DFT results

Formula & Case & Functional & Remark & Gibbs energy rise at 25 °C (between the two points that set ωB97M-V's barrier) [kJ/mol] \\
\hline
NH3-facilitated splitting of the Si–N linkage of Si(NH2)F2-N(SiH3)2 (a molecular model of silicon nitride) by water in aqueous media & associative pathway, 3 additional explicit waters, etchant concentration 1 mol/L & B3LYP-D4/C-PCM & this method missed its lab check; ωB97M-V's Si-N barriers are far below those from measured etch rates & 36.6 \\
the aqueous cleavage of the Si-Si bond of SiHF2-SiH3 (a cluster model of silicon) by HF2⁻ with NH4⁺ & 3 further explicit waters, etchant at 1 mol/L, its parts already together, associative path & B3LYP-D4/C-PCM & this method missed its lab check & 86.9 \\